thermal, non-plasma ALD of ruthenium films on Ru(0001) from the amidinate Ru(Me-amd)2(CO)2, O2 and CH3OH in sequence (doses: 10 Pa for 2 s then 100 Pa for 10 s then 100 Pa for 10 s, with 5 s purges, Me-amd: N,N'-dimethylacetamidinate) was studied in a mean-field microkinetic model on r2SCAN+rVV10//rev-vdW-DF2 (worse than guessing on published processes) (remark: this model missed its lab check; the precursor already loosens a ligand as it lands; the model has no sink for the precursor's carbon, so any that stays limits growth; self-limited growth, with solid C favoured), where its net Ru gain per ALD cycle at a substrate temperature of 200 °C equals 0.97 atoms/nm².